First-principles data

Crystal  Space group  Case  Functional  Remark  Substitution energy [eV]
monoclinic ZnN4H8Cl2  #12  S_Cl, substituted fraction x = 1/6  DFT (r2SCAN)  doubtful: the cell isn't fully relaxed  3.09
SrMg2Rh  Cmcm  Li substituting for Mg, 1 in 16  SG4  doubtful: it includes the strain energy of another functional's geometry  0.44